Formula	Symmetry	Case	Functional	Remark	Result
K2SrZn2Se3S	P1	-	GGA-PBEsol	doubtful: it relaxed to a cell whose proportions differ from the given one's by over 8%	cell volume per atom 27.3 Å^3/atom
LaTiAgN	Cmcm	on the lattice of LaZrAgN	PBEsol+DMFT	-	highest long-lived on-site d-electron moment in the paramagnetic (PM) phase 0.171 μ_B; highest instantaneous on-site magnetic moment of the d electrons 1.519 μ_B; mass enhancement m*/m 1.113
AgCd2AlSe4	Cm	-	M11	-	calculated smallest valence-to-conduction band gap at the same k-point 5.953 eV
SnGeSi8	Imm2	+2% uniaxial strain along [001]	HSE	-	longest Ge–neighbour distance in the first coordination sphere 2.415 Å; average Poisson strain -0.520 %
MgSc2Ir	P4/mmm	+1% biaxial strain parallel to (110), zero out-of-plane strain	MS2	-	calculated VBM–CBM gap 0.00 eV
Ti3SiB	Cmcm	-	r²SCAN	doubtful: two programs disagree under PBEsol	unit-cell edge length a 3.346 Å; b lattice parameter 10.05 Å
Zr9Pd11	I4/m	at 8 GPa	GGA-PBEsol	-	cell volume per atom 17.1 Å^3/atom
C6H15N3O7	P21	at 2 GPa	optB86b-vdW	-	calculated VBM–CBM gap 3.59 eV